Relaxed structures from a DFT study of the gas-phase protolysis Rh(NH2)Cl2 + NH3 → Rh(NH2)2Cl + HCl

They can include metastable forms and fragments. Learned potentials proposed many of the starting structures.

A free molecule (2 Cl, 2 H, 1 N and 1 Rh atoms, triplet), relaxed in ωB97X-D3(BJ):
6
pbc="F F F"
Rh -0.814 -0.662 -0.031
Cl 0.497 -2.464 0.103
Cl -2.307 0.992 -0.157
N 0.603 0.491 0.022
H 0.465 1.493 -0.014
H 1.555 0.151 0.076

The reactants' complex (2 Cl, 5 H, 2 N and 1 Rh atoms, triplet), relaxed in ωB97X-D3(BJ):
10
pbc="F F F"
Rh 0.269 0.102 -0.051
Cl 1.067 -1.398 1.448
Cl -0.603 1.599 -1.511
N 1.998 0.758 -0.363
H 2.817 0.387 0.105
H 2.189 1.516 -1.008
N -1.692 -0.64 0.307
H -2.388 0.065 0.083
H -1.864 -1.45 -0.282
H -1.792 -0.938 1.273
